Simulation summary

AlIn2As3 [#9] | PBEsol | mean bond length between the As site and its 4 nearest neighbours 2.577 Å
ordered In0.5Al0.5P0.75As0.25 [#6] | PBEsol | mean bond length between the As site and its 4 nearest neighbours 2.526 Å
NiMnAs2S6 [#5] | rev-vdW-DF2 | mean bond length between the As site and its 4 nearest neighbours 2.457 Å
Ba2As2O5 [#14] | PBE | mean bond length between the As site and its 4 nearest neighbours 2.113 Å